Calculated properties

According to PBE0-D3(BJ), the gas-phase reaction Ge(NMe2)2(OH)2 → Ge(NMe2)(OH)2 + NMe2 has a R(Ge-N_LG) in the reactant, LG = leaving group of 1.799 angstrom, a cumulative Wiberg-Mayer bond order of the leaving ligand to the remaining fragment of 0.87, a reciprocal of the compliance constant of the bond that breaks of 352 N/m, a Bader charge of the leaving ligand in the reactant of -0.52 e and a vertical electronic dissociation energy (unrelaxed fragments) of 332 kJ mol⁻¹.
According to RPBE//r2SCAN+rVV10, the reaction LaI2* + F* → La vacancy + LaFI2(g) at a top La atom (originally bonded to 9 F) on LaF3(0001) (surface area of 1.33 nm² per cell) (remark: not checked against measurements) has an energy change on desorption of the etch product of 2.88 eV.
According to r2SCAN on r2SCAN+rVV10 geometries, an O atom (bonded to C and Si) of gaseous ethoxytrimethylsilane (SiMe3(OEt)) (one molecule in free space) has a ground-state partial charge on O from Bader analysis of -1.40 e and a final-state Bader charge of O, including the core-hole charge of -0.78 e.
According to PBE0-D3(BJ), gaseous GaMe2(CF3) has a magnitude of the dipole moment of 3.22 D, an energy of the highest-lying occupied molecular orbital of -8.05 eV, a calculated HOMO-LUMO separation of 6.70 eV, a zero point energy of 222.3 kJ mol⁻¹, a S⦵(298 K) of 435 J/(mol K) and a harmonic IR peak position of the most intense band of 1066 cm-1.
At the r2SCAN level, an O atom (bonded to 3 In and 1 Ga; 2.86 Å from the defect) at interstitial H (charge +1; as a hydroxyl; nearest metals In at 2.6 Å, In at 2.6 Å, In at 2.8 Å, Ga at 3.3 Å and In at 3.3 Å) in InGaZnO4 (amorphous) (remark: not checked against measurements; a learned potential made the glass; without the cell's charged background, about 0.2 eV higher per unit of positive charge; with the core hole its sign may differ) shows an O 1s binding energy shift in the initial-state approximation, relative to the O mean in the pristine film of -0.38 eV and an initial-state chemical shift of the O 1s XPS binding energy from the same atom's defect-free value of 0.18 eV.
At the HSE06 ΔSCF on r2SCAN geometries level, the C_Al–Ge_Al pair in α-Al2O3 (charge +2, atom: Ge with 6 O at 1.87 to 1.93 Å, part of the defect) (remark: such values missed their lab check) shows a Ge 2p core-level binding energy shift relative to substitutional Ge on the Al site in charge state +1 of -0.40 eV.
At the r2SCAN level, the Cr_Si defect in zinc-blende Ge0.5Si0.5 shows a Bader charge on Cr for defect charge state q = 0 of 0.76 e and a Bader charge on Cr for defect charge state q = -1 of 0.74 e.
At the scalar-relativistic r2SCAN level, an isolated neutral Zr–Cd atom pair (lowest electronic state located, positive if the negative end points away from Cd) shows a dipole moment with the atoms 0.7 Å apart of -4.66 D, a dipole moment with the atoms 0.8 Å apart of -4.01 D, a dipole moment with the atoms 0.9 Å apart of -4.29 D, a dipole moment with the atoms 1 Å apart of -4.84 D, a dipole moment with the atoms 1.1 Å apart of -5.36 D and a dipole moment with the atoms 1.2 Å apart of -5.73 D.
According to PBE0-D3(BJ), gaseous MoO2H2 has a central-atom-to-ligand Mo-O distance of 1.660 angstrom, a central-atom-to-ligand Mo-H distance of 1.718 angstrom, an intrinsic atomic orbital (IAO) charge of the central Mo atom of 1.46 e and a q_Bader(Mo), central atom of 2.28 e.
According to ωB97X-D3(BJ), gaseous HfCl4(NMe3)⁻ (doublet, anion of: tetrachloro(trimethylamine)hafnium) has a stockholder (Hirshfeld) charge on Hf of 0.34 e, a lowest Cl Hirshfeld atomic charge of -0.35 e, a max. Hirshfeld charge on one Cl atom of -0.32 e, a Hirshfeld charge on the trimethylamine ligand of -0.02 e, a Hirshfeld ρs(Hf) of 0.78 and a minimum stockholder (Hirshfeld) spin population at an individual Cl atom of 0.03.
At the r2SCAN-D4//ωB97X-D3(BJ) level, the production of NH2⁻ plus As(NH2) by dissociative attachment of a free electron to vapor-phase As(NH2)2 (remark: not checked against measurements; a ground state's spin is unsure) shows a thermochemical reaction threshold ΔE(0 K) of 2.18 eV.
According to PBEsol ΔSCF on HSE06 geometries, a Si atom (bonded to 4 O at 1.61 to 1.63 Å; 3.0 Å from the defect's centre; 5.3 Å into the amorphous SiO2 from the interface) at a Si dangling bond (backed by three O) (charge 0; spin moment 1 μB; 3.1 Å into the amorphous SiO2 from the interface) in a stack of SiO2 on Si(001) (remark: atoms' shifts narrowly missed their lab check; one small model of the interface; the mean of any spin-split line; the frozen core made Si's shifts 12% too large in test molecules; includes this model's interface dipole) has a Si 2p BE shift (zero at the mean line inside defect-free Si) of 3.82 eV.
According to HSE06 (partly with r2SCAN force constants) + T-matrix and Boltzmann transport, the Hf_Be defect in wurtzite BeO (charge +2, defect conc. 1E20 cm-3, w/o free-carrier scattering) (remark: the same calculation in r2SCAN missed its lab check on dopants that give free carriers; the defect's scattering is probably a little low; rough, as a distortion around the defect is nearly unstable) has an in-plane (⊥ c) lattice thermal conductivity at 300 K of 123 W/m·K and a lattice thermal conductivity along the c axis at 300 K of 133 W/m·K.
At the TASK level, near-interfacial V_O in model 2 of an amorphous SiO2/InGaZnO4 bilayer, both layers amorphous (distance to interface 2 = 2.1 Å, in a-InGaZnO4, nearest neighbors 1 × Ga, 2 × In, 1 × Zn) (remark: one site in one model; one charge is only metastable; not converged with the cell's size; a charge may be bound only by the small cell; a lower structure may be missing; the same calculation in HSE06 missed its lab check) shows a (+2/+1) charge transition level above the a-InGaZnO4 VBM of 3.75 eV.
According to transition-state theory on HSE06-D3(BJ)//r2SCAN+rVV10, the reaction O-H* + SiH3(NiPr2) → O-SiH3* + HNiPr2 (SiH3(NiPr2) = (diisopropylamino)silane) on methylated amorphous SiO2 with 2.8 × 10¹⁴ Si-CH3/cm² and 1.4 × 10¹⁴ OH/cm² (SiOCH model) (1.45 nm² surface unit cell, gas-phase pressure of 10 Pa) (remark: r2SCAN+rVV10 missed its lab check on sticking probabilities; one patch of a glass that a learned potential made; the slab may have a lower form) has a log10 of the site-normalized net reaction rate in s⁻¹ at 150 °C, with competing channels neglected of 1.5, a log10 of the site-normalized net reaction rate in s⁻¹ at 250 °C, with competing channels neglected of 0.6, a log10 of the site-normalized net reaction rate in s⁻¹ at 350 °C, with competing channels neglected of 0.1 and a log10 of the site-normalized net reaction rate in s⁻¹ at 450 °C, with competing channels neglected of -0.3.
According to r2SCAN, an In atom (bonded to 5 O at 2.05 to 2.20 Å) in a-InZnO (In:Zn = 2:1) (quenched, defect-free, sample ID 2) (remark: such values missed their lab check, which had only other elements; a learned potential made the glass) has a ¹¹⁵In quadrupolar coupling constant C_Q of 314 MHz and an asymmetry parameter η of the electric field gradient tensor of 0.58.
At the CCSD(T)//PBE0-D3(BJ) level, the gas-phase reaction InMe → In + Me (remark: not checked against measurements; spin-orbit coupling is treated only roughly) shows a bond dissociation enthalpy (BDE) at 298 K of 213.7 kJ mol⁻¹.
According to RPBE//r2SCAN+rVV10, the reaction O-H* + Zr(NMe2)4 → O-Zr(NMe2)3* + HNMe2 (first ligand exchange) on hydroxyl-covered β-Ga2O3(010) surface bearing 5.8 terminal and 5.8 bridging OH groups nm⁻² (A = 1.37 nm² per surface cell) (remark: r2SCAN+rVV10 missed its lab check on barriers; a barrierless path may exist; other bonds change too) has an activation energy from the start of the reaction path of 0.27 eV, a transition-state energy relative to the separated reactants of 1.02 eV, a ΔE‡_rev (adsorbed products) of 0.92 eV and a ΔE‡_overall, largest rise from any state to a subsequent one, desorption step included of 1.02 eV.
At the harmonic transition-state theory on optB88-vdW//rev-vdW-DF2 level, CCHC(C)O* → CHC* + CCO* on Ru(10-11) (remark: the same calculation in rev-vdW-DF2 missed its lab check on barriers) shows a log10 of the forward rate constant in s⁻¹ at 200 °C of 6.0, a log10 of the forward rate constant in s⁻¹ at 300 °C of 7.4, a log10 of the forward rate constant in s⁻¹ at 400 °C of 8.3 and a base-10 logarithm of the per-site reverse rate constant in s⁻¹ at 300 °C and unit coverages of 2.7.
At the r2SCAN level, the W_i defect in rutile (O2Ti) (remark: the guest may have taken a host atom's site; this charge state isn't settled) shows a d_min(W–O), q = +6 of 1.80 angstrom and a d_min(W–O), q = +4 of 1.84 angstrom.
According to r2SCAN, migration of the tungsten interstitial in trigonal NV2 in P-31m, no. 162 has a QB(W, TS) from Bader charge analysis of -0.37 e, a transition-state tungsten magnetic moment of 0.0 Bohr magnetons, a transition-state relaxation volume of 18.9 Å³, a closest W-N contact in the saddle-point configuration of 2.18 angstrom and a closest W-V contact in the saddle-point configuration of 2.33 angstrom.
According to r2SCAN+rVV10, Mo(NMe2)4 adsorbed on amorphous HfO2 with 6.7 OH per nm² (coverage 0.84 per nm², intact) (remark: not checked against measurements; a lower magnetic state wasn't used; one small patch, and a learned potential made the glass; at best metastable, as a reacted form is lower in r2SCAN+rVV10) has an E_ads (negative for stable adsorption) of -1.48 eV.
At the HSE06 level, an O vacancy in the near-interface region of a SiO2/Si3N4 heterostructure (5.1 Å from interface 1 in a-SiO2, coordinated by 2 Si) (remark: one site in one model; a metastable level; includes a wider rearrangement of the stack; not converged with the cell's size; this method missed its lab check) shows a (+2/+1) charge transition level above the a-Si3N4 VBM of 1.03 eV, a thermodynamic transition level (+2/+1), energy below the conduction band minimum of amorphous Si3N4 of 3.42 eV, a (+2/+1) charge transition level above the a-SiO2 VBM of 3.42 eV and a thermodynamic transition level (+2/+1), energy below the conduction band minimum of amorphous SiO2 of 4.06 eV.
According to PBEsol, Cl substituting for Ti at the coincidence interface of C54 TiSi2(001) with bcc Ta(110) (1 solute atom per 1.18 nm², 6:15 surface cell match, 10.7° rotation, Ta strained by 1.6% and 0.2%, a < b < c setting) (remark: not checked against measurements; an idealized interface, with no sites tried inside the Ta) has a ΔE_seg for the lowest-energy segregation site, bulk TiSi2 substitutional reference (negative = attractive) of -3.57 eV.
According to r2SCAN ΔSCF, an In atom (with a share of the trapped electrons; neighbours O at 2.08, 2.14, 2.23 and 2.28 Å; nearest metal In at 2.76 Å; 2.11 Å from the defect) at an O vacancy holding one H (charge -1; as H on metal; the missing O was bonded to 2 In and 1 Zn; nearest metals In at 1.6 Å, In at 2.1 Å, In at 2.2 Å, Zn at 2.6 Å and Zn at 3.1 Å) in amorphous In-Ga-Zn oxide (In:Ga:Zn = 3:1:1) (remark: not checked against measurements; a learned potential made the glass; it may ionize in a larger cell; metals trap two of the electrons, and in HSE06 such forms are almost never as stable as charge +1; without the cell's charged background, about 0.2 eV higher per unit of positive charge) has an In 3d core-level shift (CLS) from the mean In binding energy in the pristine film of -0.40 eV.
According to TASK on r2SCAN geometries, Si (Fd-3m) doped with 0.781 at.% substitutional Al (3.9×10²⁰ cm⁻³) (neutral dopants in a periodic supercell, undoped r2SCAN lattice parameters, without SOC) (remark: the same calculation in HSE06 missed its lab check) has a calculated bandgap shift upon doping, measured between the host-like band edges of -0.056 eV.
At the PBEsol level, a free-standing 0.99 nm thick (0001) film of Co in P63/mmc (5 atomic layers, 300 K, current along [11-20]) (remark: not checked against measurements; a lower magnetic state may have been missed) shows a width-normalized ballistic conductance at ΔEF = -0.2 eV of 15.9 G₀/nm, a width-normalized ballistic conductance at ΔEF = -0.1 eV of 16.6 G₀/nm, a width-normalized ballistic conductance at ΔEF = +0.1 eV of 15.8 G₀/nm and a width-normalized ballistic conductance at ΔEF = +0.2 eV of 16.2 G₀/nm.
At the ωB97X-D3(BJ) level, the vapor-phase ligand metathesis of AlH(CH3)2 with AlI3 giving Al(CH3)2I and AlHI2 shows a ΔrS(298 K, 1 bar) of 10.6 J/(mol K) and a ΔZPE of reaction of 1.9 kJ mol⁻¹.
At the scalar-relativistic Hartree-Fock level, an isolated neutral Ar–Fe atom pair (head-on impact, CM-frame energies, lowest electronic state obtained) (remark: not checked against measurements) shows a closest-approach distance at 1000 eV of 0.4844 angstrom and a closest-approach distance at 3000 eV of 0.3245 angstrom.
At the PBEsol level, CaRh2B2 in Fddd (r2SCAN structure, axes a < b < c) shows a G/A (ballistic) across (111) of 0.200 ×10¹⁵ S/m².
At the r2SCAN on HSE06 geometries level, the C_i–O_i pair in 4H-CSi in P63mc, no. 186 (4H, q = +1, S = 1/2, approx. Cs point group) shows an integrated spin density summed over all C sites of 0.78 electrons, an integrated spin density summed over all O sites of 0.00 electrons and an integrated spin density summed over all Si sites of 0.22 electrons.
At the CCSD(T)//ωB97X-D3(BJ) level, the gas-phase dissociation TiCl(OMe)2 → TiCl(OMe) + OCH3 (remark: not checked against measurements) shows a BDE at 0 K of 4.82 eV.